barium tetragermanate-type BaSi4O9 [P321] was studied in Boltzmann equation in the hybrid HSE06, where its relative coherence contribution to the lattice thermal conductivity at 300 K (BTE, HSE06) equals 11.04 %, its lattice thermal conductivity anisotropy κ_max/κ_min at 300 K (HSE06) equals 3.44, its smallest eigenvalue of the HSE06 κ_l tensor at 300 K equals 3.31 W m-1 K-1 and its average frequency-normalised phonon broadening at 300 K at the HSE06 level equals 0.8 %.

Within Boltzmann equation in the hybrid HSE06, corundum-type Ta2Mg4O9 is found to have a relative coherence contribution to the lattice thermal conductivity at 300 K (BTE, HSE06) of 7.68 %, a ratio of largest to smallest principal lattice thermal conductivity at 300 K from the phonon Boltzmann equation at the HSE06 level of 1.14, a LTC in the most thermally resistive direction at 300 K from the phonon Boltzmann equation at the HSE06 level of 6.86 W m-1 K-1, an average phonon broadening relative to mode frequency at 300 K from the BTE with the HSE06 hybrid functional of 1.73 %, an average κ_L at 300 K (HSE06, BTE) of 7.19 W m-1 K-1 and an average lattice thermal conductivity at 300 K for a grain size of 20 nm (HSE06) of 2.58 W m-1 K-1.

anosovite-type tritantalum pentanitride was studied in Boltzmann equation in the hybrid HSE06, where its relative coherence contribution to the lattice thermal conductivity at 300 K (BTE, HSE06) equals 3.00 %, its ratio of largest to smallest principal lattice thermal conductivity at 300 K from the phonon Boltzmann equation at the HSE06 level equals 1.53, its smallest eigenvalue of the HSE06 κ_l tensor at 300 K equals 11.7 W m-1 K-1, its average phonon broadening relative to mode frequency at 300 K from the BTE with the HSE06 hybrid functional equals 1.80 % and its average κ_L at 300 K (HSE06, BTE) equals 14.78 W m-1 K-1.

Within Boltzmann equation in the hybrid HSE06, GdTbP2O8 [I-4m2] is found to have a relative coherence contribution to the lattice thermal conductivity at 300 K (BTE, HSE06) of 2.58 % and an average phonon broadening relative to mode frequency at 300 K from the BTE with the HSE06 hybrid functional of 1.06 %.

Al2YErO6 [Pmc21] was studied in Boltzmann equation in the hybrid HSE06, where its relative coherence contribution to the lattice thermal conductivity at 300 K (BTE, HSE06) equals 6.69 %, its ratio of largest to smallest principal lattice thermal conductivity at 300 K from the phonon Boltzmann equation at the HSE06 level equals 1.15, its LTC in the most thermally resistive direction at 300 K from the phonon Boltzmann equation at the HSE06 level equals 8.14 W m-1 K-1, its average phonon broadening relative to mode frequency at 300 K from the BTE with the HSE06 hybrid functional equals 1.58 % and its average lattice thermal conductivity at 300 K (HSE06) equals 8.9 W m-1 K-1.

SrHfB2O6 [R-3] was studied in Boltzmann equation in the hybrid HSE06, where its relative coherence contribution to the lattice thermal conductivity at 300 K (BTE, HSE06) equals 4.50 %, its ratio of largest to smallest principal lattice thermal conductivity at 300 K from the phonon Boltzmann equation at the HSE06 level equals 1.57, its LTC in the most thermally resistive direction at 300 K from the phonon Boltzmann equation at the HSE06 level equals 3.60 W m-1 K-1, its average frequency-normalised phonon broadening at 300 K at the HSE06 level equals 2.0 % and its average lattice thermal conductivity at 300 K (HSE06) equals 4.96 W m-1 K-1.

Within Boltzmann equation in the hybrid HSE06, VMnO4 [Imma] is found to have a relative coherence contribution to the lattice thermal conductivity at 300 K (BTE, HSE06) of 6.49 % and an average frequency-normalised phonon broadening at 300 K at the HSE06 level of 2.8 %.

Within Boltzmann equation in the hybrid HSE06, GaBe2CuSe4 [I-42m] is found to have a relative coherence contribution to the lattice thermal conductivity at 300 K (BTE, HSE06) of 0.60 %, a ratio of largest to smallest principal lattice thermal conductivity at 300 K from the phonon Boltzmann equation at the HSE06 level of 1.17, a LTC in the most thermally resistive direction at 300 K from the phonon Boltzmann equation at the HSE06 level of 14.78 W m-1 K-1, an average frequency-normalised phonon broadening at 300 K at the HSE06 level of 0.9 % and an average κ_L at 300 K (HSE06, BTE) of 16.46 W m-1 K-1.